Crystal	Case	Theory	Remark	Result
gaseous Si(CF3)F	name: fluoro(trifluoromethyl)silicon	ωB97M-V//ωB97X-D3(BJ)	-	EA_adiab 1.28 eV
gaseous SiH2(tBu)	name: (tert-butyl)dihydridosilicon	CCSD(T)//ωB97X-D3(BJ)	-	EA_adiab 1.36 eV
gaseous NbCl	name: niobium monochloride	B2GP-PLYP-D3(BJ)//ωB97X-D3(BJ)	not checked against measurements; a ground state's spin is unsure	EA_adiab 0.97 eV; vertical detachment energy (VDE) of the anion 1.10 eV
gaseous ZnEt(OSiMe3)	name: ethyl(trimethylsiloxo)zinc	PBE0-D3(BJ)//ωB97X-D3(BJ)	not checked against measurements; the ion is at best metastable	EA_adiab 0.02 eV; vertical detachment energy (VDE) of the anion 1.07 eV
gaseous RuOF3	name: trifluorooxoruthenium	CCSD(T)//ωB97X-D3(BJ)	not checked against measurements; a ground state's spin is unsure	EA_adiab 3.57 eV; vertical detachment energy (VDE) of the anion 3.86 eV
gaseous AuCl(PH3)	name: chloro(phosphine)gold	ωB97M-V//ωB97X-D3(BJ)	not checked against measurements; the ion may have a lower form	EA_adiab 0.23 eV; vertical detachment energy (VDE) of the anion 1.31 eV
gaseous CF3CH2CF3	name: 1,1,1,3,3,3-hexafluoropropane	r²SCAN-D4//ωB97X-D3(BJ)	not checked against measurements; the ion is at best metastable	electron affinity (adiabatic, anion rearranged) -0.30 eV; E(neutral) − E(anion) at the rearranged anion geometry 3.27 eV
gaseous Ta(NtBu)H2	name: (tert-butylimido)dihydridotantalum	CCSD(T)//ωB97X-D3(BJ)	not checked against measurements; a ground state's spin is unsure	EA_adiab 0.84 eV; vertical detachment energy (VDE) of the anion 1.08 eV
gaseous Hf(MeCp)	name: (methylcyclopentadienyl)hafnium	PBE0-D3(BJ)//ωB97X-D3(BJ)	not checked against measurements; a ground state's spin is unsure; more diffuse functions might bind the anion more	EA_adiab 0.46 eV; vertical detachment energy (VDE) of the anion 0.45 eV
gaseous ZrBr2	name: zirconium dibromide	PBE0-D3(BJ)//ωB97X-D3(BJ)	not checked against measurements; a ground state's spin is unsure	EA_adiab 1.34 eV; vertical detachment energy (VDE) of the anion 1.39 eV
gaseous Ge(OH)(dmap)	name: (1-dimethylamino-2-propoxo)(hydroxo)germanium	ωB97M-V//ωB97X-D3(BJ)	not checked against measurements; the ion is at best metastable; a dipole-bound anion wouldn't show in this basis	electron affinity (adiabatic, anion rearranged) -0.32 eV
gaseous SnF3(PMe3)	name: trifluoro(trimethylphosphine)tin	ωB97M-V//ωB97X-D3(BJ)	not checked against measurements	adiabatic electron affinity EA_ad (anion fragments into a weakly bound complex) 3.53 eV